First-principles data

At the r²SCAN+D3(BJ)-ATM level, Zn(Au) in AuMoV2 (P4/mmm) (site fraction 1/8) shows an energy of substitution of -0.01 eV.

According to PBEsol, Mn2LaGeSi (I4mm) has a single-crystal elastic constant C13 of 82.93 GPa, a single-crystal elastic constant C33 of 151.7 GPa, a single-crystal elastic constant C44 of 87.64 GPa, a max. atomic spin moment m_s of 1.878 μB, a Poisson's ratio (Voigt–Reuss–Hill average) of 0.263 and a polycrystalline P-wave velocity of 5.426 km/s.

At the HSE06 level, Pb substituting for Bi in Pd6CuBi (P4/mmm) (1 in 4) (remark: doubtful: it includes the strain energy of another functional's geometry) shows an energy of substitution of 0.08 eV.

According to PBEsol, neutral V(In) (site 5 of 6) in In3NPSb (Cm) (36-atom supercell, referenced to the pure elements) has a defect formation energy of 2.51 eV.

At the r2SCAN level, Ag substituting for Ni (site 4 of 4) in MnFe2Ni9 (Cmmm) (11.1% Ag) shows a near-Fermi-level density of states (DOS, window half-width ≈ 0.4 eV) of 0.596 states/eV per atom, a spin polarization near the Fermi level of -50.20 %, a net spin magnetisation per cell of 15.39 μB and a max. atomic spin moment m_s of 3.812 μB.

At the r²SCAN+D3(BJ)-ATM level, the (100) surface of Rh4WMg3 (I4/mmm) (8.7-Å-thick slab) shows a near-Fermi-level density of states (DOS, window half-width ≈ 0.2 eV) of 0.459 states/eV per atom.

According to PBEsol, a neutral H interstitial in Y2Pt5Cu5 (Pmmm) (24-atom cell, from the pure elements) has a defect formation energy of 0.16 eV.

According to HSE06, Si(Sn) in strontium stannate (SrSnO3) (Imma) (8.33% Si substitution) has a lattice parameter a of 5.669 Å, a lattice parameter b of 7.983 Å, a c of 5.705 Å, an avg. dopant–NN distance (6 neighbors) of 1.854 Å and a per-atom volume change ΔV/V_0 of -2.180 %.